DFT results

Calculations on the second transition state in the aqueous cleavage of the Zn-O bond of Zn(OH)(H2O)2-OGa(OH)2(H2O) (a cluster model of an oxide of In, Ga, Zn or Sn, such as IGZO or ITO) by oxalic acid (3 further explicit waters, etchant at 1 mol/L, a path on which the metal first binds the new group; at this point: Zn-O forms) with B3LYP-D4/C-PCM yield a magnitude of the imaginary frequency of 39 cm-1.
With ωB97X-V, we obtain for the transition state (TS) of MoO2Br2(g) + Si(NH2)4(g) → MoO2(NH2)Br(g) + SiBr(NH2)3(g) (singlet path; second reactant: a molecular model of an amino group; surface modeled: silicon nitride) (remark: another of the model's groups binds in the highest saddle, which may lie too low) a magnitude of the imaginary frequency of 57 cm-1, a Mo-N distance (additional bond between the two reactants) of 2.33 Å, a Mo-N Mayer bond order (additional bond between the two reactants) of 0.42 and a total Hirshfeld charge on the first reactant's atoms of -0.19 e.
Calculations on the transition state of the gas-phase oxidative addition Cu(acac) + CH3OH → CuH(CH3O)(acac) (singlet path; acac: acetylacetonate) with ωB97X-D3(BJ) yield a magnitude of the imaginary frequency of 52 cm-1 and a total Hirshfeld charge on the first reactant's atoms of 0.28 e.
Calculations on the first-order saddle point along the gas-phase oxidative-addition pathway from RhCl(CO)2 + H2S to RhH(SH)Cl(CO)2 (singlet pathway) with ωB97X-D3(BJ) yield a magnitude of the imaginary frequency of 679 cm-1 and a total Hirshfeld charge on the first reactant's atoms of 0.09 e.